crystal & symmetry & theory & remark & energy of mixing from AlGaN2 and AlInN2 in the P3m1 structure [meV/atom] \\
\hline
Al$_4$InGa$_3$N$_8$ & Cm & PBEsol & doubtful: it relaxed to a cell whose proportions differ from the given one's by over 8% & 9.186 \\